Computed values

1. MgSc2SnO6 in R3, rhombohedral: r2SCAN in-plane (ab) electron effective mass 0.63 mₑ, electron effective mass along the c axis 0.57 mₑ
2. Y2Se2S in Immm, orthorhombic: r²SCAN+rVV10 shifted to the HSE06 gap calculated absorption onset relative to the band gap 0.67 eV, optical absorption edge at 10 μm⁻¹ (direct transitions only) 2.95 eV, linear absorption coefficient (direct transitions, 589 nm) 0.00 per μm, photovoltaic efficiency limit of a 0.5 μm film from direct optical transitions 9.0 %